formula & space group & functional & calculated energy gap [eV] \\
\hline
Ca4N2ClF & R-3m & r²SCAN & 2.7 \\